First-principles data

Crystal & Symmetry & Method & Enthalpy of formation [eV/atom] \\
\hline
Fe10O9F11 & No. 1 & r²SCAN+U & -2.14 \\
SmErCr2O8 & No. 22 & r²SCAN+U & -2.79 \\
Sr2NiPd4Sb3 & No. 115 & r2SCAN & -0.69 \\
Rb2TiSeS2 & No. 63 & r²SCAN+rVV10 & -1.59 \\
Rh3Cu2Sb & No. 164 & r2SCAN & -0.21 \\
LaNi4Al8 & No. 139 & r2SCAN & -0.57 \\
Fr2In2As2O & C2/m & r²SCAN+rVV10 & -0.91 \\
PtCuSi & No. 216 & r2SCAN & -0.40 \\
RbLaCdTe3 & No. 63 & r²SCAN+rVV10 & -1.34 \\
KEuHgSb & No. 216 & r²SCAN+rVV10 & -0.74 \\
PtRh2Te2 & No. 72 & r2SCAN & -0.26 \\
La6PtSn2 & No. 189 & r2SCAN & -0.78 \\
Ag6Au5Sb & Immm & r2SCAN & -0.03 \\
Ca3YIn12 & No. 123 & r2SCAN & -0.44 \\
PuICl6 & No. 12 & r²SCAN+rVV10 & -1.29 \\
MoFeCoNi & No. 119 & r2SCAN & 0.08 \\